Computed values

compound  symmetry  case  functional  remark  result  expt.
SnCdTe$_{2}$  C2/m  using the SnGeTe$_{2}$ cell parameters  HSE03  -  calculated band-gap energy 0.0 eV  -
Ba2PbSnO6  P4/mmm  -0.75% biaxial strain in the (001) plane  PET-MAD-S 1.6 (machine-learned potential)  -  volume per atom 15 A^3/atom  -
beta-SbO$_{2}$  C2/c  -0.8% strain applied along the [001] axis  PBEsol  -  direction-averaged hole mass m$_{h}$ (harmonic mean) 1.226 m_0; E(ε) − E(0) 0.453 meV per atom; uniaxial tensile stress (negative in compression) -1.146 GPa  -
YInGa$_{2}$N$_{4}$  P2/m  -  PET-MAD-S 1.6 (machine-learned potential)  -  compression modulus 195 GPa  -
ZrSi$_{2}$N$_{4}$  I$\bar{4}$2d  -  PBE  -  crystallographic density D$_{x}$ 4.504 g/cm³; mean distance to the closest neighbouring atom 1.800 Å; a 7.150 Å; lattice parameter c 5.868 Å; average of the 4 shortest interatomic distances from the Zr site 2.135 Å  -
Ag$_{5}$PdSn$_{2}$  Pmm2  -  SevenNet-l3i5 (machine-learned potential)  -  volume per atom 19 A^3/atom  -
HfTaFe$_{4}$  P6$_{3}$mc  +1.5% (0001) biaxial strain  PBE  -  volume per atom 14 A^3/atom  -
MnFePd$_{6}$  P4/mmm  -0.75% (001) biaxial strain  PET-OMat-S (machine-learned potential)  -  E(ε) − E(0) 0.882 meV per atom; mean in-plane stress (negative in compression) -1.298 GPa  -
Pb₂Sn₂SeSTe₂  Pm, monoclinic  -0.5% (001) biaxial strain  PBE  -  E(ε) − E(0) 0.323 meV per atom; mean in-plane stress (negative in compression) -0.324 GPa  -
Zn$_{2}$STe  R3m  -  PBEsol  -  calculated min. direct gap 0.271 eV  -
α-Rh$_{2}$O$_{3}$  -  +0.8% (0001) biaxial strain  r²SCAN  -  calculated band-gap energy 0.9 eV  unstrained Rh2O3 (corundum, R-3c): optical gap 1.22 eV (298 K, indirect, reflectance)
2H-WTe$_{2}$  P6$_{3}$/mmc  -0.75% strain applied along the [1$\bar{1}$00] axis  rVV10  -  average Poisson strain 0.157 %  -
TiSiC2  P63mc  +3% uniaxial strain along [0001], other dimensions held  PBE  doubtful  ε(0) 20  -
L12 Ni$_{3}$Si  -  -  PBE  without LO-TO splitting  highest phonon wavenumber at q = 0 (without LO–TO splitting) 348 cm^-1  -
zinc-blende AlP  F-43m  +2.4% biaxial strain in the (110) plane  GW (G₀W₀@PBE)  -  calculated min. direct gap 3.383 eV  unstrained AlP (F-43m): smallest direct gap 3.62 eV
WSeTe  -  sheet, -0.5% uniaxial strain along a shortest lattice vector  PET-MAD-S 1.6 (machine-learned potential)  -  E(ε) − E(0) 0.207 meV per atom; σ$_{2D}$ (uniaxial, tensile positive) -0.392 N/m  -